Computed values

r2SCAN predicts that AlF5Ra (#19) has a binding energy of a hydrogen-like donor of 182.0 meV, an orbital radius of a hydrogen-like donor of 5.7 Å and a static permittivity that screens a point charge of 8.2.
r2SCAN predicts that CaO5Sr4 (#166) has a binding energy of a hydrogen-like donor of 45.9 meV, an orbital radius of a hydrogen-like donor of 9.2 Å and a static permittivity that screens a point charge of 16.7.
r²SCAN+rVV10 predicts that BaGa2Se4 (#66) has a binding energy of a hydrogen-like donor of 72.6 meV, an orbital radius of a hydrogen-like donor of 11.3 Å and a static permittivity that screens a point charge of 9.0.
r2SCAN predicts that Ga2MgN4Sn (#121) has a binding energy of a hydrogen-like donor of 23.3 meV, an orbital radius of a hydrogen-like donor of 30.4 Å and a static permittivity that screens a point charge of 10.1.
r2SCAN gives zinc-blende ZnS (#216) a binding energy of a hydrogen-like donor of 40.0 meV, an orbital radius of a hydrogen-like donor of 21.1 Å and a static permittivity that screens a point charge of 8.5.
r2SCAN gives Cu3S8Ta2Tl3 (#5) a binding energy of a hydrogen-like donor of 86.5 meV, an orbital radius of a hydrogen-like donor of 5.6 Å and a static permittivity that screens a point charge of 17.6.
r2SCAN gives AsGaSZn (#160) a binding energy of a hydrogen-like donor of 14.9 meV, an orbital radius of a hydrogen-like donor of 44.1 Å and a static permittivity that screens a point charge of 11.0.
r²SCAN+rVV10 predicts that Cu2In2S5Zn (#20) has a binding energy of a hydrogen-like donor of 15.0 meV, an orbital radius of a hydrogen-like donor of 45.3 Å and a static permittivity that screens a point charge of 10.6.
r2SCAN predicts that GaSeSi (#166) has a binding energy of a hydrogen-like donor of 26.3 meV, an orbital radius of a hydrogen-like donor of 29.9 Å and a static permittivity that screens a point charge of 9.2.
r2SCAN predicts that SrCaLaSbO6 (P-1) has a binding energy of a hydrogen-like donor of 45.73 meV, an orbital radius of a hydrogen-like donor of 8.0 Å and a static permittivity that screens a point charge of 20.1.
r2SCAN predicts that AlGa3N4 (#31) has a binding energy of a hydrogen-like donor of 38.9 meV, an orbital radius of a hydrogen-like donor of 19.7 Å and a static permittivity that screens a point charge of 9.4.
r²SCAN+rVV10 gives scandium oxysulfide (#194) a binding energy of a hydrogen-like donor of 53.6 meV, an orbital radius of a hydrogen-like donor of 8.2 Å and a static permittivity that screens a point charge of 16.1.